Calculated properties

Calculations on a neutral magnesium vacancy in MgPt₆Bi [P4/mmm, #123] (32-atom cell, μ_i = μ_i(pure element)) with hybrid DFT (HSE06) (remark: doubtful: it includes the strain energy of another functional's geometry) yield a formation energy of 3.8 eV. Calculations on Sc2Pd3Au4 [C2/m] with DFT (r2SCAN) yield a lattice constant a of 9.268 Å, a lattice constant b of 4.078 Å, a lattice constant c of 8.567 Å, a density of 13.09 g/cm³, a mean distance to the nearest neighbour of 2.820 Å and a β of the conventional cell of 110.3 °. With DFT (PBEsol), we obtain for TiTa₂NbC₄ [P4mm, #99] a formation energy of -0.8 eV/atom. With DFT-LDA, we obtain for a neutral sulfur vacancy (site 5 of 5) in Zn₇S₅SeTe [R3m, #160] (42-atom cell, μ_i = μ_i(pure element)) (remark: doubtful: it includes the strain energy of another functional's geometry) a formation energy of 4.2 eV. Calculations on hafnium replacing zirconium (site 2 of 3) in Zr₃S₂Te₄ [P3m1, #156] (1 in every 12 substituted) with HSE06+D3(BJ) (remark: doubtful) yield a density of states within about 0.4 eV of the Fermi level of 0.148 states/eV per atom. With DFT (PBEsol), we obtain for AlB4N4P [Cm] a computed band gap of 0.4 eV. Calculations on a slab cut parallel to the (110) plane of RuPt₃ (slab thickness ca. 10 Å, Miller indices {100} in the underlying cubic lattice, Pd substitution at the outermost Pt positions) with DFT (PBEsol) yield a net magnetic moment of 0.1 μB/atom. Calculations on ordered SrPd₂In₀.₂₅Ga₀.₇₅ [Fmm2, #42] with PET-OMat-S (machine-learned potential) yield a formation energy of -0.7 eV/atom. Calculations on the (100) surface of LaPdAuGe₂ [P4/nmm, #129] (4.4 Å slab) with DFT (PBEsol) yield a density of states within about 0.2 eV of the Fermi level of 0.742 states/eV per atom. Calculations on F substituting for O (site 2 of 4) in CaTiGe2O7 [C2] (1 in 21) with DD-r²SCANH yield a net spin moment of the cell of 1 μB and a largest spin moment on one atom of 0.761 μB. With DFT (r2SCAN), we obtain for Na substituting for Zr in rock-salt ZrC [Fm-3m] (1 in 16) a substitution energy of 7.1 eV. With PET-OMAD-S (machine-learned potential), we obtain for Ti₂TaAl₃ [Cmmm, #65] a lowest optical phonon at the zone centre (negative if imaginary) of 182.1 cm⁻¹. With DFT (r2SCAN), we obtain for a neutral nitrogen vacancy (site 3 of 5) in Hf₈CN₇ [P2/m, #10] (32-site supercell) a density of states within about 0.4 eV of the Fermi level of 0.247 states/eV per atom. With AM05, we obtain for Ir₂Ni [I4/mmm, #139] a density of states within about 0.4 eV of the Fermi level of 1.298 states/eV per atom. With DFT (r2SCAN), we obtain for InGaP2 [P-4m2] (remark: doubtful: the cell may not be fully relaxed) a lattice constant a of 3.988 Å and a lattice constant c of 17.16 Å. Calculations on the (010) surface of TiTaMo₃ [Fmm2, #42] (4.5 Å slab) with hybrid DFT (HSE06) (remark: doubtful: it includes the strain energy of another functional's geometry) yield a surface energy of 2.7 J/m2. With vdW-DF-cx, we obtain for a neutral nickel vacancy in Co₇Ni₂ [P3̄1m, #162] (supercell size: 27 atoms, chemical potential limit: Ni-rich) (remark: doubtful: it includes the strain energy of another functional's geometry) a formation energy of 2.1 eV. With DFT (r2SCAN), we obtain for a neutral Hf-on-Fe antisite in Hf2FeCu [Fm-3m] (32-atom cell) a mean outward shift of the defect site's first shell of neighbours of 0.118 Å and a largest shift of a host atom of 0.118 Å. With PBEsol+DMFT, we obtain for ZrNbMn₂ [P4/mmm, #123] a largest lasting moment of a d shell in the paramagnet of 0.324 μB, a largest instantaneous moment of a d shell of 1.890 μB and a mass enhancement of the quasiparticles of 1.389. With HISS, we obtain for carbon replacing oxygen (site 1 of 4) in LaTaO₄ (lanthanum tantalate) [Cmc2₁, #36] (6.25% C substitution) a computed widest gap near the Fermi level of 3.238 eV, a computed gap between filled and empty levels of 3.238 eV, a net spin moment of the cell of 2 μB and a largest spin moment on one atom of 1.117 μB. Calculations on the (110) surface of AgInSn₂ [P4/mmm, #123] (7.0 Å slab) with optB88-vdW yield a density of states within about 0.2 eV of the Fermi level of 0.376 states/eV per atom. Calculations on Ti₅O₂ [C2/c, #15] with DFT (r2SCAN) yield a shortest distance between two atoms of 2.062 Å. With DFT-LDA, we obtain for the (101̄1) surface of Li₂CaAg₂P₂ [R3̄m, #166] (10.9 Å slab) a computed band gap of 0.3 eV. Calculations on Te substituting for As in Al3AsSb2 [I-4m2] (1 in 9) with SCAN+rVV10 yield a computed widest gap near the Fermi level of 1.218 eV and a computed gap between filled and empty levels of 0.000 eV.